{"formula": "monoclinic Ag4HgGe2S7(001)", "sg": "Cc, #9", "xc": "r2SCAN", "specific surface energy [J/m^2]": 0.3}
{"formula": "monoclinic Ca5O4Te(001)", "sg": "P2_1/m, #11", "xc": "r2SCAN", "specific surface energy [J/m^2]": 0.4}